Computed values

crystal & system & theory & remark & result \\
\hline
freestanding (100)-oriented HfO$_{2}$ thin film 6 cation layers thick, cut from the ferroelectric orthorhombic Pca2_1 phase & polar c axis, coverage of 1 HF per 25 Å² on each face & r²SCAN on r²SCAN+rVV10 geometries & not checked against measurements; the bare film is only metastable & energy of adsorption on the initially bare film, per HF (negative when energetically favoured) -2.488 eV \\
freestanding (001)-oriented ZrO$_{2}$ thin film 12 cation layers thick, cut from the ferroelectric orthorhombic Pca2_1 phase & P ∥ c, 1×2 cell, 1 O²⁻ moved (P− face → P+ face) per 53 Å² & LDA on r²SCAN+rVV10 geometries & not checked against measurements; rough, as the bare film leaves this phase & surface charge-pair formation energy E$_{f}$ with respect to the clean film (per pair, negative when favoured) 0.881 eV \\
freestanding (010)-oriented Hf$_{0.5}$Zr$_{0.5}$O$_{2}$ thin film 6 cation layers thick, cut from the ferroelectric orthorhombic Pca2_1 phase & c is the polar axis, cation planes alternate between Hf and Zr, top and bottom surfaces each carry 2 excess O as peroxide per cell (27 Å²) & r²SCAN+rVV10 & not checked against measurements; the bare film is only metastable & E$_{ads}$ per O bound as peroxide (vs. bare film + O$_{2}$, negative if favorable) 0.044 eV; ionisation energy minus that of the adsorbate-free film (taken from the bulk valence band edge, mean of both sides) 1.06 eV \\